Simulation summary

F6 Pd1 Rh1 (P2_1/c, No. 14) by DFT-r2SCAN => mean Bader effective charge QB of Pd 1.58 e, mean Bader effective charge QB of Rh 1.82 e, mean Bader effective charge QB of F -0.57 e
Be13 Pr1 (Fm-3c, No. 226) by DFT-r2SCAN => mean Bader effective charge QB of Pr 1.37 e, mean Bader effective charge QB of Be -0.11 e
MgPdCuAu (F-43m) by DFT-r2SCAN => mean Bader effective charge QB of Mg 1.62 e, mean Bader effective charge QB of Pd -0.72 e, mean Bader effective charge QB of Cu 0.17 e, mean Bader effective charge QB of Au -1.06 e
Ga1 La1 Mg1 Y1 (F-43m, No. 216) by DFT-r2SCAN => mean Bader effective charge QB of La 0.89 e, mean Bader effective charge QB of Y 1.27 e, mean Bader effective charge QB of Mg -0.21 e, mean Bader effective charge QB of Ga -1.95 e